{"compound": "K2AlO2F", "space_group": "P-3m1", "method": "PET-OMat-S (machine-learned potential)", "elastic constant C44 [GPa]": 48.44, "Poisson's ratio (Hill average)": 0.279, "longitudinal speed of sound in a polycrystal [km/s]": 6.719, "transverse speed of sound in a polycrystal [km/s]": 3.718, "elastic Debye temperature [K]": 521.2}
{"compound": "MgCN2", "space_group": "Pnma", "system": "at 6 GPa", "method": "r²SCAN", "lowest optical phonon at the zone centre (negative if imaginary) [cm⁻¹]": 116.6, "mean lattice thermal conductivity at 300 K [W/(m K)]": 21.77, "mean lattice thermal conductivity at 300 K with a single isotope of each element [W/(m K)]": 22.65}